Computed values

At the HISS level, the Fe-Pd-Pt compound Fe4Pd2Pt3 in Fmm2 (remark: doubtful: it includes the strain energy of another functional's geometry) shows an energy relative to the composition-weighted average of Fe4Pd5 and Fe4Pt5 in their I4/mmm forms of -43.26 meV per atom.